First-principles data

| crystal | space group | system | method | result |
|---|---|---|---|---|
| ordered W0.75Mo0.25Se2 | P-6m2 | - | LAK | hole mass (harmonic mean over directions) 0.811 m_e |
| ordered Cd0.75Zn0.25Te | Cm | (001) biaxial strain, ε = -3% | PBEsol | volume 31.7 Å³/atom |